DFT results

r2SCAN predicts that YAgSn2S4 (P2/m, #10) (-2% uniaxial deformation along [001]) (remark: doubtful) has a mean electronic relative permittivity of 10.95 and a long-wavelength refractive index (mean over directions) of 3.309.
SevenNet-0 (machine-learned potential) predicts that SnV3CGe3 (P3m1, #156) (with the lattice vectors of SnSi3CGe3) (remark: without LO-TO splitting) has a highest zone-center phonon frequency of 671 cm-1.
rSCAN predicts that Sn3Si6C (Imm2, #44) (at a pressure of 4 GPa) has a density of states within about 0.2 eV of the Fermi level of 0.116 states/eV per atom.
MACE-MPA-0+D3(BJ) (machine-learned potential) predicts that Sr2ZrPdO6 (Fm-3m, #225) has a shear modulus (Hill average) of 67.85 GPa, a Young's modulus (Hill average) of 176.2 GPa, an elastic constant C11 of 283.4 GPa, an elastic constant C12 of 76.99 GPa, an elastic constant C44 of 50.93 GPa and a highest zone-centre vibration of the computed cell of 734.9 cm⁻¹.
r2SCAN+D3(BJ) gives LaIBr2 (Cmc21, #36) a mean electron effective mass of 2.07 m_e.
TM gives MgRuIrGe (F-43m) a formation energy of -0.36 eV/atom.
BEEF-vdW predicts that Pd2AgSn2 (P-3m1, #164) has a volume of 21.0 Å³/atom.
vdW-DF-cx predicts that AuCuZn (P3m1, #156) has a formation energy of -0.11 eV/atom.
r2SCAN+rVV10 gives Na2MoBr6 (R-3, #148) a volume of 28.4 Å³/atom.
GFN1-xTB (tight binding) gives 2H-tungsten(IV) selenide (P63/mmc, #194) (under +1.5% shear between [11-20] and [0001]) (remark: doubtful: it relaxed to a cell whose proportions differ from the given one's by over 8%) a lowest optical phonon at the zone centre (negative if imaginary) of 22.78 cm⁻¹.
r2SCAN gives Ba3InO (Pm-3m, #221) a bulk modulus of 35 GPa.
r2SCAN predicts that Cu2ScAlSe4 (I-42m, #121) (+1.5% biaxial strain parallel to (001), zero out-of-plane strain) has a calculated smallest direct gap of 1.423 eV.
WC gives Mg2TiSn (P4/mmm, #123) a density of states within about 0.2 eV of the Fermi level of 0.630 states/eV per atom and a mean Fermi velocity of 3.730 10⁵ m/s.
PBEsol+D3 gives SrLuAuS3 (Cmcm, #63) a volume of 21.0 Å³/atom.
r2SCAN predicts that Cd2Zn5Se7 (R3m, #160) (remark: without LO-TO splitting) has a highest zone-center phonon frequency of 240 cm-1.
r2SCAN gives BaSrLa4Cd2O10 (I422) (on the lattice of BaSrLa4Zn2O10) a lowest optical phonon at the zone centre (negative if imaginary) of 24.72 cm⁻¹, a mean electronic relative permittivity of 4.568, a long-wavelength refractive index (mean over directions) of 2.137 and a birefringence (extraordinary less ordinary index) of -0.026.
PET-OMAD-S (machine-learned potential) gives Sc3GaPb (Pm-3m) a formation energy of -0.23 eV/atom.
DSH+SOC predicts that Li4Cl3Br (Pm-3m, #221) ((001) in-plane biaxial strain of +2.4%) has a calculated band gap of 8.74 eV.
r2SCAN gives Nb3VGa2C2 (P3m1, #156) a phonon-limited resistivity at 300 K of 28.6 μΩ cm.
PBEsol gives stannite copper cadmium tin selenide (+4.5% uniaxial deformation along [001]) an energy relative to the unstrained cell of 5.742 meV/atom and a uniaxial stress, positive in tension of 1.801 GPa.
r2SCAN+rVV10 predicts that Co2AgAl (P3m1, #156) (uniaxial [1-100] strain of +2%, laterally clamped) has a calculated band gap of 0.00 eV.
r2SCAN+SOC gives Ca2Tl3Al (Cm, #8) a volume of 26.7 Å³/atom.
PET-MAD-S 1.6 (machine-learned potential) predicts that SrCa3Te2S2 (Cmmm, #65) has a volume of 29.0 Å³/atom.
HSE06 predicts that Ba2CdH6 (Fm-3m) has a calculated smallest direct gap of 2.559 eV, a hole mass (harmonic mean over directions) of 0.371 m_e, a shear modulus (Hill average) of 25.69 GPa, a Young's modulus (Hill average) of 62.26 GPa, an elastic constant C11 of 71.33 GPa and an elastic constant C12 of 18.33 GPa.